First-principles data

CaSi2O5 in P-1, In substituting for Si (site 5 of 5), 1 in 8 / PBEsol / substitution energy: 6.93 eV
CdI2-type SiS2, Pb_Si, 1 out of 9 / r²SCAN+rVV10 / substitution energy: 2.83 eV
stibnite (Sb2S3), Br_S (3-fold site), 1 out of 24 / MACE-MPA-0 (machine-learned potential) (remark: doubtful: it includes the strain energy of another functional's geometry) / substitution energy: -0.46 eV
CdZn3STe3 in Pm, I substituting for Te (site 3 of 6), 1 in 12 / HSE06 (remark: doubtful: it includes the strain energy of another functional's geometry) / substitution energy: 1.42 eV
monoclinic Cu2SiS3, Mo_Si, 1 out of 6 / HSE06 (remark: doubtful: it includes the strain energy of another functional's geometry) / substitution energy: 1.13 eV
Ta2NbW5 in P-4m2, Sc substituting for Nb, 1 in 4 / PBEsol / substitution energy: 1.10 eV
Heusler Co2MnGe, Sn_Mn, 1 out of 8 / PBEsol / substitution energy: 1.69 eV
Ga5AlAs2Sb4 in Pmm2, Bi substituting for Sb (site 4 of 4), 1 in 8 / SevenNet-l3i5 (machine-learned potential) / substitution energy: 0.52 eV
SnHfMg4O8 in F-43m, Sb_Sn, 1 out of 4 / r²SCAN+D3(BJ) / substitution energy: 1.85 eV
Ga3PAsSb in P3m1, Ge_P (site 1 of 2), 1 out of 8 / LDA (remark: doubtful: it includes the strain energy of another functional's geometry) / substitution energy: 0.70 eV
GeS2 in I-42d, I_S, 1 out of 20 / HSE06 / substitution energy: 1.46 eV
LaZrN2 in R-3m, Mo substituting for Zr, 1 in 7 / PBEsol / substitution energy: 3.31 eV
Ta2Ti in I4/mmm, Hf_Ta, 1 out of 18 / LDA (remark: doubtful: it includes the strain energy of another functional's geometry) / substitution energy: 0.17 eV
AlNi4Ge in Pmc2_1, Tl_Al, 1 out of 4 / r²SCAN / substitution energy: 2.92 eV
C14 WBe2, Ta_W, 1 out of 12 / TM (remark: doubtful: it includes the strain energy of another functional's geometry) / substitution energy: 0.26 eV
4H-SnS2, Li_Sn, 1 out of 8 / MACE-MPA-0 (machine-learned potential) (remark: doubtful: it includes the strain energy of another functional's geometry) / substitution energy: 2.24 eV